## Cu2 In1 Mn1 Se4 (space group I-42m), Mg incorporated on the In sublattice, sublattice concentration 1/4
MACE-MPA-0 (machine-learned potential) results
substitution energy E$_{sub}$: -0.75 eV

## LiSrZnF6 (space group P312), (11-20) surface, 5.1 Å film
HSE06 results
remark: doubtful: it includes the strain energy of another functional's geometry
γ$_{surf}$: 0.31 J/m2

## Ti$_{2}$TaAl$_{9}$ (space group #12)
BEEF-vdW results
remark: doubtful: it includes the strain energy of another functional's geometry
E$_{f}$: -0.39 eV per atom

## CsRb2Cr3Se6 (space group Cm)
LDA results
magnetic moment per atom: 0.75 μB/atom

## (1 0 1)-oriented Mg$_{5}$Ag$_{4}$Zn surface (space group #123), d$_{slab}$ = 9.8 Å
PBEsol results
γ$_{surf}$: 1.16 J/m2

## Ti2CuH2 (space group I4/mmm), (100) surface, 4.7 Å film
optB88-vdW results
remark: doubtful: it includes the strain energy of another functional's geometry
γ$_{surf}$: 1.99 J/m2

## (10$\bar{1}$0)-oriented Mg$_{3}$ZrCu$_{4}$ surface (space group #166), d$_{slab}$ = 6.4 Å
LDA results
average DOS within approximately ±0.2 eV of the Fermi level: 0.554 states/eV per atom

## In$_{4}$Al$_{2}$N$_{5}$As (space group #8), $\mathrm{Va_{N}}^{×}$ center (next to 4 In), relative to the pure elements, supercell of 36 atoms
HSE06 results
remark: doubtful: it includes the strain energy of another functional's geometry
formation enthalpy: 1.61 eV

## Cs2Te3 (space group Immm), neutral Cs interstitial, 35-atom cell, Cs-rich
SevenNet-l3i5 (machine-learned potential) results
formation enthalpy: -0.26 eV

## TiTa$_{5}$Nb$_{2}$ (space group #139), $\mathrm{Ta_{Nb}}^{×}$ center, 32 atoms per supercell
PBEsol results
average DOS within approximately ±0.4 eV of the Fermi level: 1.390 states/eV per atom

## Zn2In2O5 (space group R3m), (11-20) surface, 3.4 Å film
N12 results
electron affinity (EA): 4.38 eV

## (11$\bar{2}$0)-oriented Ti$_{3}$WRu$_{4}$ surface (space group #166), d$_{slab}$ = 10.8 Å
PBEsol results
work function Φ: 4.66 eV

## inverse Heusler Mn$_{2}$CoSi (space group #216)
vdW-DF2 results
average DOS within approximately ±0.4 eV of the Fermi level: 0.745 states/eV per atom
spin polarization ratio near the Fermi energy: 69.03 %
maximum local spin moment: 2.477 μB

## Pd$_{6}$CuIn (space group #123), $\mathrm{Zn_{Pd}}$ center (next to 2 Cu, 2 In and 8 Pd), 1 in every 24 substituted
r2SCAN results
lattice constant c: 7.866 Å
average nearest-neighbor distance at the 12-coordinate dopant site: 2.743 Å
relative variation of the volume per atom: -0.198 %

## LaNiAu2 (space group Cmcm), (001) surface, 3.7 Å film
r²SCAN+rVV10 results
average DOS within approximately ±0.2 eV of the Fermi level: 0.628 states/eV per atom

## tetragonal Pt$_{3}$Al (space group #127), $\mathrm{Na_{Al}}$ center, 1 in every 8 substituted
r2SCAN results
average DOS within approximately ±0.4 eV of the Fermi level: 0.603 states/eV per atom